Relaxed structures from a DFT study of N2H4 adsorbed on bare rutile SnO2(110)

They can include metastable forms and reference structures, such as a clean host or a free molecule. Learned potentials proposed many of the starting structures, and made any amorphous part.

A slab (H4N2O96Sn48), relaxed in r2SCAN+rVV10 with the first 72 atoms held:
150
Lattice="11.7086 0 0 4.0184 10.9974 0 0 0 30" pbc="T T F"
O 7.163 0.916 5
O 9.784 2.749 5
O 12.405 4.582 5
O 3.318 6.415 5
O 5.939 8.248 5
O 8.56 10.081 5
Sn 5.852 0 6.164
Sn 8.473 1.833 6.164
Sn 11.095 3.666 6.164
Sn 13.716 5.498 6.164
Sn 4.628 7.331 6.164
Sn 7.25 9.164 6.164
O 9.682 0.104 6.285
O 4.644 1.728 6.286
O 12.303 1.937 6.285
O 7.265 3.561 6.286
O 3.216 3.77 6.285
O 9.886 5.394 6.286
O 5.837 5.603 6.285
O 12.507 7.226 6.286
O 8.458 7.436 6.285
O 3.42 9.059 6.286
O 11.079 9.269 6.285
O 6.041 10.892 6.286
Sn 11.706 0 6.57
Sn 2.619 1.833 6.57
Sn 5.24 3.666 6.57
Sn 7.861 5.498 6.57
Sn 10.482 7.331 6.57
Sn 13.104 9.164 6.57
O 7.163 0.916 7.616
O 9.784 2.749 7.616
O 12.405 4.582 7.616
O 3.318 6.415 7.616
O 5.939 8.248 7.616
O 8.56 10.08 7.616
O 11.706 0 8.556
O 2.619 1.833 8.556
O 5.24 3.666 8.556
O 7.861 5.499 8.556
O 10.482 7.332 8.556
O 13.103 9.165 8.556
Sn 7.163 0.916 9.634
Sn 9.784 2.749 9.634
Sn 12.405 4.582 9.634
Sn 3.317 6.415 9.634
Sn 5.939 8.248 9.634
Sn 8.56 10.081 9.634
O 9.226 0.756 9.745
O 5.099 1.077 9.744
O 11.848 2.589 9.745
O 7.72 2.91 9.744
O 2.76 4.421 9.745
O 10.341 4.743 9.744
O 5.381 6.254 9.745
O 12.962 6.576 9.744
O 8.002 8.087 9.745
O 3.875 8.409 9.744
O 10.623 9.92 9.745
O 6.496 10.242 9.744
Sn 1.308 0.916 9.898
Sn 3.929 2.749 9.898
Sn 6.551 4.582 9.898
Sn 9.172 6.415 9.898
Sn 11.793 8.248 9.898
Sn 14.414 10.081 9.898
O 11.706 0 11.166
O 2.619 1.833 11.166
O 5.24 3.666 11.166
O 7.861 5.498 11.166
O 10.482 7.331 11.166
O 13.104 9.164 11.166
O 7.162 0.901 11.719
O 9.788 2.744 11.719
O 12.409 4.577 11.719
O 3.332 6.41 11.719
O 5.96 8.247 11.73
O 8.554 10.06 11.73
Sn 8.473 1.825 12.979
Sn 11.099 3.659 12.985
Sn 2.014 5.497 12.979
Sn 4.637 7.337 12.992
Sn 9.862 10.991 12.992
O 9.639 0.158 13.146
O 4.683 1.678 13.127
O 12.265 1.992 13.145
O 7.304 3.495 13.11
O 3.18 3.828 13.146
O 9.93 5.33 13.13
O 12.556 7.168 13.11
O 3.453 9.006 13.127
Sn 7.254 9.158 13.054
O 6.077 10.84 13.15
Sn 2.624 1.829 13.248
Sn 5.243 3.66 13.249
Sn 7.864 5.483 13.233
O 5.802 5.651 13.165
Sn 10.496 7.323 13.233
O 8.431 7.474 13.166
Sn 13.108 9.159 13.249
O 11.046 9.318 13.165
Sn 4.018 10.992 13.248
O 7.162 0.937 14.329
O 9.78 2.754 14.332
O 12.402 4.588 14.332
O 3.298 6.423 14.329
O 5.885 8.253 14.345
O 8.574 10.133 14.345
O 7.91 5.354 15.25
O 11.67 0.022 15.267
O 2.61 1.874 15.267
O 5.265 3.625 15.274
O 10.601 7.236 15.25
O 13.133 9.127 15.274
O 8.017 8.067 16.108
Sn 7.159 0.923 16.308
Sn 9.792 2.737 16.311
Sn 12.414 4.57 16.311
Sn 3.312 6.421 16.308
Sn 5.982 8.233 16.369
Sn 8.559 10.036 16.369
O 6.525 10.199 16.424
O 9.189 0.802 16.602
O 5.152 1.006 16.648
O 11.813 2.637 16.613
O 2.73 4.473 16.602
O 5.333 6.281 16.56
Sn 9.176 6.409 16.572
O 3.924 8.334 16.648
O 10.615 9.975 16.56
Sn 1.324 0.894 16.68
Sn 3.942 2.732 16.721
O 7.778 2.861 16.681
Sn 6.545 4.581 16.711
O 10.382 4.684 16.655
O 12.988 6.505 16.681
Sn 11.796 8.253 16.711
Sn 14.426 10.063 16.721
O 7.793 5.688 17.848
O 10.327 7.462 17.848
O 2.638 1.784 17.883
O 5.244 3.672 17.898
O 13.096 9.163 17.898
O 4.056 10.963 17.883
N 6.951 8.307 18.523
N 8.158 9.149 18.522
H 7.244 7.308 18.613
H 8.995 8.529 18.608
H 6.361 8.578 19.303
H 8.109 9.795 19.306
